According to r2SCAN+rVV10, a rearranged form of bare monoclinic ZrO2(001), after replacing 5.6 O per nm² by 2 Cl each (1.07 nm² cell) (remark: a rebuilt layer, which a real surface needn't reach; from a provisional projection) has an arithmetic mean of the Cl-Zr ICOHP over added Cl atoms bonded to 2 Zr of -3.14 eV and a mean BO(Cl–Zr) by ICOBI, added Cl bonded to 2 Zr of 0.51.